According to HSE06 hybrid DFT, the niobium ruthenium silicide NbRu3Si4 (R3, #146) has a DOS near E_F (about ±0.2 eV) of 0.429 states/eV per atom, an isotropic shear modulus μ (Hill approximation) of 102.7 GPa, a modulus of elasticity (Hill average) of 267.6 GPa, a C11 of 383.8 GPa, a C12 of 152.2 GPa and a C13 of 128.6 GPa.
According to DFT-LDA, MgIr3 intermetallic (Imm2, #44) (-2.25% (001) biaxial strain, out-of-plane dimension fixed) has a DOS near E_F (about ±0.2 eV) of 0.420 states/eV per atom, an average electron speed at the Fermi level of 6.115 10⁵ m/s, a strain energy per atom of 32.38 meV/atom and a mean in-plane stress (negative in compression) of -17.52 GPa.
At the DFT-LDA level, HfTi2Re (Immm) shows a DOS near E_F (about ±0.2 eV) of 1.070 states/eV per atom and an average electron speed at the Fermi level of 2.808 10⁵ m/s.
According to HSE06 hybrid DFT, MoRh3Zn2 intermetallic (P4/mmm, #123) has a DOS near E_F (about ±0.2 eV) of 0.441 states/eV per atom.
At the r2SCAN meta-GGA level, the vanadium tungsten nitride VW2N3 (R32, #155) shows a DOS near E_F (about ±0.2 eV) of 0.518 states/eV per atom, a direction-averaged Drude plasma frequency of 6.261 eV, a Drude ħω_p (ab-plane component) of 6.093 eV, a free-carrier plasma energy in the c direction of 6.584 eV, a directionally averaged resistivity–mean free path product of 6.712 10⁻¹⁶ Ω m² and a ρ_0λ within the basal plane of 7.078 10⁻¹⁶ Ω m².
According to DFT-LDA, ordered Ta0.5Nb0.5W (C2/m, #12) has a DOS near E_F (about ±0.2 eV) of 0.744 states/eV per atom and an average electron speed at the Fermi level of 6.257 10⁵ m/s.
At the optPBE-vdW level, the lithium oxide LiO8 (F222, #22) shows a DOS near E_F (about ±0.2 eV) of 0.332 states/eV per atom.
At the HSE06 hybrid DFT level, PtZnAg2 intermetallic (P4mm, #99) (same cell size and shape as PtAuAg2) shows a DOS near E_F (about ±0.2 eV) of 0.246 states/eV per atom and an average electron speed at the Fermi level of 11.92 10⁵ m/s.
According to MS-B86bl, ZrTiAu intermetallic (I4mm, #107) has a DOS near E_F (about ±0.2 eV) of 0.474 states/eV per atom and an average electron speed at the Fermi level of 3.660 10⁵ m/s.
At the HSE06 hybrid DFT level, the molybdenum tantalum tin selenide MoTaSnSe6 (P3m1, #156) shows a DOS near E_F (about ±0.2 eV) of 0.268 states/eV per atom.
At the GGA-PBEsol level, WAu3 intermetallic (P4/nmm, #129) shows a DOS near E_F (about ±0.2 eV) of 0.560 states/eV per atom.
At the r2SCAN meta-GGA level, the barium nickel rhodium germanide BaNiRhGe2 (I-4m2, #119) shows a DOS near E_F (about ±0.2 eV) of 0.602 states/eV per atom, a direction-averaged Drude plasma frequency of 3.419 eV, a Drude ħω_p (ab-plane component) of 3.911 eV, a free-carrier plasma energy in the c direction of 2.113 eV, a directionally averaged resistivity–mean free path product of 16.78 10⁻¹⁶ Ω m² and a ρ_0λ within the basal plane of 12.91 10⁻¹⁶ Ω m².
According to vdW-DF, the magnesium tin selenide Mg3SnSe4 (P4/mmm, #123) (same cell size and shape as Mg3SnS4) has a DOS near E_F (about ±0.2 eV) of 0.026 states/eV per atom.
According to AM05, ZrCr2SiC4 (P3m1) (remark: doubtful: the average over energy may be far from the value at the Fermi level itself, and can even change the other way) has a DOS near E_F (about ±0.2 eV) of 0.513 states/eV per atom.
As measured, unstrained V2O3 (R-3c) has an ordered moment of 1.2 μB (for V). According to r2SCAN meta-GGA, corundum V2O3 (R-3c) (-3% biaxial strain in the (10-10) plane, other dimensions held) has a DOS near E_F (about ±0.2 eV) of 0.428 states/eV per atom, a spin polarization P close to the Fermi level of 99.93 % and a largest local magnetic moment (spin contribution) of 1.614 μB.
According to GGA-PBEsol, SrInB2O6 (R-3, #148) has a DOS near E_F (about ±0.2 eV) of 0.562 states/eV per atom, an isotropic shear modulus μ (Hill approximation) of 35.63 GPa, a modulus of elasticity (Hill average) of 95.32 GPa, a C11 of 180.6 GPa, a C12 of 83.78 GPa and a C13 of 73.26 GPa.
At the AM05+SOC level, IrAl2 (Fm-3m) shows a DOS near E_F (about ±0.2 eV) of 0.407 states/eV per atom and an average electron speed at the Fermi level of 8.237 10⁵ m/s.
According to GGA-PBEsol, AuSnBi intermetallic (F-43m, #216) (remark: doubtful) has a DOS near E_F (about ±0.2 eV) of 0.376 states/eV per atom.
At the rMS-RPBEl level, Nb2Pd (I4/mcm) shows a DOS near E_F (about ±0.2 eV) of 1.087 states/eV per atom.
According to rSCAN, the silver germanide Ag3Ge (Pm-3m, #221) has a DOS near E_F (about ±0.2 eV) of 0.303 states/eV per atom and an average electron speed at the Fermi level of 10.96 10⁵ m/s.
According to GGA-PBEsol, Ga3AlAsSb3 (P3m1, #156) (-3% uniaxial strain parallel to [11-20]) has a DOS near E_F (about ±0.2 eV) of 0.034 states/eV per atom, a strain energy per atom of 6.717 meV/atom and a uniaxial stress σ (positive in tension) of -2.705 GPa.
According to WC, MgMoIr2 (P4/mmm) has a DOS near E_F (about ±0.2 eV) of 0.580 states/eV per atom and an average electron speed at the Fermi level of 5.837 10⁵ m/s.
At the rVV10 level, the hafnium zirconium ruthenium antimonide HfZrRu2Sb2 (P-4m2, #115) (+1.2% uniaxial strain parallel to [110]) shows a DOS near E_F (about ±0.2 eV) of 1.374 states/eV per atom, a strain energy per atom of 1.216 meV/atom and a uniaxial stress σ (positive in tension) of 1.494 GPa.
According to OFR2, the lanthanum scandium zirconium phosphide La2ScZrP4 (P2/m, #10) has a DOS near E_F (about ±0.2 eV) of 0.253 states/eV per atom.